DFT results

BaMg3(CO3)4 (R32), La on Ba's site | r2SCAN with HSE06 band edges (remark: further charges may be stable) | number of unpaired electrons in the +1 charge state 0.00 | number of unpaired electrons in the -1 charge state 0.00 | number of unpaired electrons in the -2 charge state 1 | number of unpaired electrons in the -3 charge state 0.00
SrBiS2F (P4/nmm), (001) surface, ending in S over Bi, from the bulk band edges | HSE06 | ionization potential (IP) 5.46 eV
monoclinic Ag2P3 (C2/m, #12), O dopant on a P site, Wyck. 4i, x/a = 0.32, y/b = 0, z/c = 0.03 | r2SCAN with HSE06 band edges | number of unpaired electrons in the +1 charge state 0.00 | number of unpaired electrons in the 0 charge state 1 | number of unpaired electrons in the -1 charge state 0.00
tetragonal Zn2OS (I-42d, #122), Li dopant on a Zn site, growth conditions giving the lowest defect formation energy | r2SCAN with HSE06 band edges (remark: further charges may be stable) | formation energy (EF = Eg/2) 0.84 eV